Task: estimate the HSE06-D3(BJ)//r²SCAN+rVV10 result for gaseous GaF2(C2H5) (remark: only r2SCAN+rVV10 has a lab check's verdict).
Answer: dimerisation energy (per dimer, negative if bound) -1.71 eV

Q: What does rev-vdW-DF2//r²SCAN+rVV10 give for gaseous AlF2(OCH3) (remark: only r2SCAN+rVV10 has a lab check's verdict)?
A: The dimerisation energy (per dimer, negative if bound) is -2.92 eV.

Task: estimate the rev-vdW-DF2//r²SCAN+rVV10 result for gaseous In(NMe2)3 (remark: only r2SCAN+rVV10 has a lab check's verdict).
Answer: dimerisation energy (per dimer, negative if bound) -1.82 eV